Simulation summary

CHGNet 0.3.0 (machine-learned potential) run on orthorhombic PtPdSi₂ (#31), [001]–[100] shear strain: +1.12% finished: strain energy E_s = 0.099 meV atom⁻¹, shear stress = 0.267 GPa
GGA-PBEsol run on orthorhombic Sr₂LaNbO₆ (#25), -1.5% (001) biaxial strain finished: strain energy E_s = 2.723 meV atom⁻¹, mean in-plane normal stress in the tension-positive convention = -1.732 GPa
PET-OMat-S (machine-learned potential) run on MnP-type iron arsenide, [001]–[100] shear strain: +1.2% finished: strain energy E_s = 0.728 meV atom⁻¹, shear stress = 1.417 GPa
GGA-PBE run on Sn (Imma), -3% biaxial strain in the (001) plane (remark: doubtful) finished: strain energy E_s = 18.89 meV atom⁻¹
MACE-MPA-0 (machine-learned potential) run on trigonal Pb₃SiGe₄ (#156), +1.5% uniaxial deformation along [1-100], cell otherwise fixed finished: strain energy E_s = 1.362 meV atom⁻¹, uniaxial tensile stress (negative in compression) = 0.967 GPa
MACE-MPA-0 (machine-learned potential) run on Sc4Fe2InAl (Pmmm), +2.4% biaxial strain in the (010) plane, other dimensions held finished: strain energy E_s = 11.82 meV atom⁻¹, mean in-plane normal stress in the tension-positive convention = 4.051 GPa
GFN1-xTB (tight binding) run on rhombohedral Ti₂CN (#166), (0001) plane strained biaxially by +2.25%, remaining dimensions unchanged finished: strain energy E_s = 17.70 meV atom⁻¹, mean in-plane normal stress in the tension-positive convention = 11.86 GPa
PET-OMAD-S (machine-learned potential) run on orthorhombic MoReS₂Te₂ (#44), +1.5% (001) biaxial strain finished: strain energy E_s = 2.750 meV atom⁻¹, mean in-plane normal stress in the tension-positive convention = 1.279 GPa
GGA-PBEsol run on rhombohedral LuSc₃Ga₂Al₂O₁₂ (#146), +2.4% uniaxial strain parallel to [0001] (remark: doubtful: it includes the strain energy of another functional's geometry) finished: strain energy E_s = 8.693 meV atom⁻¹
GGA-PBE run on rhombohedral Al₂AsSb (#160), -1% (11-20) biaxial strain finished: strain energy E_s = 2.147 meV atom⁻¹, mean in-plane normal stress in the tension-positive convention = -1.226 GPa
PET-MAD-S 1.6 (machine-learned potential) run on tetragonal Cs₂SiCl₂F₄ (#139), -1% (110) biaxial strain finished: strain energy E_s = 0.280 meV atom⁻¹, mean in-plane normal stress in the tension-positive convention = -0.192 GPa
GGA-PBEsol run on ZnSnO3 (R32), +2% biaxial strain in the (0001) plane, other dimensions held finished: strain energy E_s = 10.93 meV atom⁻¹, mean in-plane normal stress in the tension-positive convention = 7.739 GPa
SevenNet-0 (machine-learned potential) run on trigonal AlGaN₂ (#156), -1.5% uniaxial deformation along [1-100], cell otherwise fixed finished: strain energy E_s = 2.679 meV atom⁻¹, uniaxial tensile stress (negative in compression) = -5.161 GPa
GGA-PBE run on rhombohedral ScCdInO₄ (#160), (11-20) plane strained biaxially by -3%, remaining dimensions unchanged finished: strain energy E_s = 24.53 meV atom⁻¹, mean in-plane normal stress in the tension-positive convention = -9.775 GPa
GGA-PBE run on theta-aluminum oxide, +1.5% (001) biaxial strain finished: strain energy E_s = 5.267 meV atom⁻¹, mean in-plane normal stress in the tension-positive convention = 5.772 GPa
MACE-MPA-0 (machine-learned potential) run on tetragonal Pb₂ZrSnO₆ (#107), (001) plane strained biaxially by +1%, remaining dimensions unchanged finished: strain energy E_s = 2.670 meV atom⁻¹, mean in-plane normal stress in the tension-positive convention = 2.843 GPa
EAM (force field) run on orthorhombic FePtNi₆ (#25), -0.5% (001) biaxial strain finished: strain energy E_s = 0.470 meV atom⁻¹, mean in-plane normal stress in the tension-positive convention = -1.381 GPa
GGA-PBE run on orthorhombic SiGe (#51), +3.6% uniaxial deformation along [001], cell otherwise fixed finished: strain energy E_s = 10.80 meV atom⁻¹, uniaxial tensile stress (negative in compression) = 4.401 GPa
GGA-PBE run on Ca2TiSiO6 (Fm-3m), +1.2% uniaxial strain along [001] finished: strain energy E_s = 1.137 meV atom⁻¹, uniaxial tensile stress (negative in compression) = 3.054 GPa
GGA-PBE run on tetragonal copper zinc tin sulfide (Cu₂ZnSnS₄) (#121), -3% uniaxial deformation along [001], cell otherwise fixed finished: strain energy E_s = 5.867 meV atom⁻¹, uniaxial tensile stress (negative in compression) = -2.892 GPa
GGA-PBE run on SrLuCuS3 (Cmcm), +1.5% biaxial strain in the (001) plane finished: strain energy E_s = 3.604 meV atom⁻¹, mean in-plane normal stress in the tension-positive convention = 1.901 GPa
PW91 run on carbon (C), freestanding sheet, +1% in-plane uniaxial strain perpendicular to the shortest lattice vector (remark: doubtful: the k-mesh, or the interpolation on it, may be too coarse) finished: strain energy E_s = 1.919 meV atom⁻¹, σ_2D (uniaxial, tensile positive) = 2.769 N/m
Tersoff (force field) run on wurtzite zinc(II) oxide (#186), +0.75% uniaxial strain parallel to [11-20] finished: strain energy E_s = 0.218 meV atom⁻¹, uniaxial tensile stress (negative in compression) = 0.683 GPa
PBEsol+U run on tetragonal SrTiO3 (I4/mcm), +1% uniaxial strain along [001] finished: strain energy E_s = 0.940 meV atom⁻¹, uniaxial tensile stress (negative in compression) = 2.636 GPa